## CsPu3F10 (space group C2/m)
r²SCAN+U results
VBM offset between the two spin channels: 4.38 eV
opposite-spin conduction band edge above the CBM: 1.40 eV

## W2Mo (space group Fmmm)
r²SCAN results
real part of the relative permittivity at 633 nm: 5.9
imaginary permittivity ε″ at 633 nm: 28

## TbNiB4 (space group I4/mmm)
r²SCAN results
shear modulus: 151 GPa
Young's modulus E: 361 GPa
Poisson's ratio: 0.20
density ρ: 7.20 g/cm3
bulk modulus: 198 GPa
universal elastic anisotropy (A_U): 0.16

## CaMgVO4F (space group C2/c)
r²SCAN results
dE_g/dP: 4.0 meV/GPa
calculated bandgap volume deformation potential α_V: -0.34 eV
calculated hydrostatic deformation potential of the lowest direct gap (dE/d ln V): -0.84 eV
bulk modulus: 85.5 GPa

## CaMgIn2 (space group Pnma)
r²SCAN results
Drude plasma frequency: 2.94 eV
root-mean-square Fermi velocity: 4.90 ×10⁵ m/s
ρ_0 × λ: 29.9 ×10⁻¹⁶ Ω m²
lowest plasma frequency ω_p: 2.49 eV
largest principal value of ω_p: 3.36 eV
figure of merit ρλ along the optimal transport axis: 24.7 ×10⁻¹⁶ Ω m²

## NaPbInTe3 (space group P21/m)
r²SCAN+rVV10 results
volume per atom: 37.3 Å^3/atom

## Mg3ZnV8O16 (space group C2)
r²SCAN+U shifted to the HSE06 gap results
c-axis refractive index at 589 nm: 2.15
index of refraction for a-polarized light (589 nm): 2.16
b-axis refractive index at 589 nm: 2.31

## H2O (space group Cmc21)
r²SCAN+rVV10 results
electron DOS effective mass: 0.60 m_e
effective density of states for electrons at room temperature: 1.2e+19 cm^-3
CB1–CB2 separation: 2.62 eV
effective hole mass: 14 m_e
valence-band density-of-states effective mass: 20 m_e
300 K effective density of valence-band states N_V: 2.2e+21 cm^-3

## LaFe2Br8 (space group Cm)
r²SCAN+U+rVV10 results
occupied Br 4p band centre relative to the VBM: -2.14 eV

## Y5O4F7 (space group Aea2)
r²SCAN results
E_form: -4.27 eV/atom

## Ti12NiGa3 (space group Pmmm)
r²SCAN results
average Bader charge of Ti: 0.62 e
average Bader charge of Ni: -2.10 e
average Bader charge of Ga: -1.78 e

## CrVS4 (space group C2)
r²SCAN+rVV10 results
electric field gradient V_zz at Cr: 2.67 ×10²¹ V/m²
η of the EFG at Cr: 0.36
magnitude of e²qQ/h at the Cr site: 9.67 MHz
highest nuclear quadrupole resonance frequency of chromium: 4.93 MHz
electric field gradient V_zz at V: -3.45 ×10²¹ V/m²
η of the EFG at V: 0.67